Computed values

crystal	system	functional	result
NbNBr	nanosheet, two monolayers in the same orientation, bromine above nitrogen	PBE+D3(BJ)	D(E) averaged from about 0.2 eV below to about 0.2 eV above E_F 1.237 states/eV per atom; interlayer binding energy of the bilayer 0.403 J/m^2
CoTe₂	nanosheet, two monolayers in the same orientation, tellurium above cobalt	MS2	D(E) averaged from about 0.2 eV below to about 0.2 eV above E_F 0.430 states/eV per atom
TaSSe	nanosheet, two monolayers in the same orientation, selenium above sulfur	DFT-LDA	D(E) averaged from about 0.2 eV below to about 0.2 eV above E_F 0.811 states/eV per atom
PtClBr	sheet	PW91	D(E) averaged from about 0.2 eV below to about 0.2 eV above E_F 2.100 states/eV per atom
Pt2SeTe	sheet, two layers, turned 180°, Se over Pt	PBE+D3(BJ)	D(E) averaged from about 0.2 eV below to about 0.2 eV above E_F 0.526 states/eV per atom; interlayer binding energy of the bilayer 0.830 J/m^2
CrSe₂	nanosheet, two monolayers in the same orientation, selenium above chromium	r2SCAN+rVV10	D(E) averaged from about 0.2 eV below to about 0.2 eV above E_F 0.587 states/eV per atom; spin polarization near the Fermi level 68.85 %; highest spin moment of any atom 2.632 Bohr magnetons; interlayer binding energy of the bilayer 0.347 J/m^2
TaS₂	nanosheet	r2SCAN meta-GGA	D(E) averaged from about 0.2 eV below to about 0.2 eV above E_F 0.520 states/eV per atom
NbSe₂	nanosheet, 180°-twisted bilayer with Se in the hollow position	DFT-LDA	D(E) averaged from about 0.2 eV below to about 0.2 eV above E_F 0.864 states/eV per atom